Computed values

Q: What does DFT-r2SCAN give for SrPdCd2 intermetallic (Cmcm)?
A: The bare plasma frequency ω_pl is 4.59 eV, the rms band velocity at the Fermi level is 5.88 ×10⁵ m/s, the λ × ρ_0 is 15.7 ×10⁻¹⁶ Ω m², the ħω_p,min is 3.53 eV, the largest intraband plasma frequency is 5.45 eV and the product of bulk resistivity and mean free path (ρ_0λ) along the optimal axis is 12.2 ×10⁻¹⁶ Ω m².